DFT results

Be and Zr co-doped wurtzite GaN (25% and 25% of cation sites, respectively) (stress-free, one quasi-random Ga24Be12Zr12N48 cell) was studied in r²SCAN+rVV10, where its average Bader charge of Ga equals 1.63 e, its average Bader charge of Be equals 1.73 e, its average Bader charge of Zr equals 2.31 e and its average Bader charge of N equals -1.82 e.
Within r²SCAN+rVV10, layered hexagonal phase of GaN with a lutetium cation fraction of 33.3%, constrained to stay flat (clamped to the wurtzite phase's (0001) plane at -3% biaxial strain, one quasi-random Ga32Lu16N48 cell) is found to have an average Bader charge of Ga of 1.58 e, an average Bader charge of Lu of 1.96 e and an average Bader charge of N of -1.71 e.
Within r²SCAN+rVV10, zinc blende GaN with Sr on 4.17% of the cation sites and Sn on 4.17% of the cation sites (stress-free, one quasi-random Ga44Sr2Sn2N48 cell) is found to have an average Bader charge of Ga of 1.64 e, an average Bader charge of Sn of 2.01 e, an average Bader charge of Sr of 1.41 e and an average Bader charge of N of -1.65 e.
rock salt GaN with Be on 16.7% of the cation sites and Hf on 16.7% of the cation sites (stress-free, one quasi-random Ga32Be8Hf8N48 cell) was studied in r²SCAN+rVV10, where its average Bader charge of Ga equals 1.72 e, its average Bader charge of Hf equals 2.44 e, its average Bader charge of Be equals 1.73 e and its average Bader charge of N equals -1.84 e.
Within r²SCAN+rVV10, (Li, P) co-doped layered hexagonal GaN with 4.17% Li and 4.17% P on the cation sites, layers held flat (stress-free, one quasi-random Ga44Li2P2N48 cell) is found to have an average Bader charge of Ga of 1.70 e, an average Bader charge of Li of 0.87 e, an average Bader charge of P of 3.32 e and an average Bader charge of N of -1.73 e.